Within transition-state theory with Eckart tunneling on ωB97M-V//ωB97X-D3(BJ), the gas-phase addition WO2Cl2 + SiCl(CH3)3 → WO(Si(CH3)3(O))Cl3 (remark: not checked against measurements; may be far slower at low pressure) is found to have a common logarithm of the high-pressure limiting rate coefficient in cm³ molecule⁻¹ s⁻¹ at 100 °C of -24.4, a common logarithm of the high-pressure limiting rate coefficient in cm³ molecule⁻¹ s⁻¹ at 200 °C of -22.5, a common logarithm of the high-pressure limiting rate coefficient in cm³ molecule⁻¹ s⁻¹ at 300 °C of -21.3 and a common logarithm of the high-pressure limiting rate coefficient in cm³ molecule⁻¹ s⁻¹ at 400 °C of -20.4.